Computed values

gaseous SnH3Me⁻, doublet, anion of: trihydrido(methyl)tin
functional: ωB97X-D3(BJ)
remark: the ion is at best metastable
zero-point vibrational energy (ZPVE): 1.371 eV
minimum harmonic frequency ω$_{min}$: 94 cm-1
highest vibrational frequency in the harmonic approximation: 3130 cm-1

gaseous LuF2, name: lutetium difluoride
functional: ωB97X-D3(BJ)
zero-point vibrational energy (ZPVE): 0.080 eV

gaseous SiCl2(thf)⁺, doublet, cation of: dichloro(tetrahydrofuran)silicon
functional: ωB97X-D3(BJ)
zero-point vibrational energy (ZPVE): 3.384 eV

gaseous Si(vinyl)F, name: fluoro(vinyl)silicon
functional: ωB97X-D3(BJ)
zero-point vibrational energy (ZPVE): 1.218 eV
minimum harmonic frequency ω$_{min}$: 93 cm-1
highest vibrational frequency in the harmonic approximation: 3208 cm-1